We ran DFT (LDA) on hexagonal wurtzite Al0.67Sc0.33N with a cation-site Si fraction of 8.33% and an anion-site C fraction of 8.33% (0 GPa, one Al28Sc16Si4C4N44 quasirandom supercell, spatially uniform +P to −P switching through P6_3/mmc) (remark: the same calculation in r2SCAN+rVV10 missed its lab check; real films switch at far lower fields) and found that its intrinsic coercive field from the path's steepest slope (forward) is 11.4 MV/cm and its intrinsic coercive field from the path's steepest slope (backward) is 10.5 MV/cm.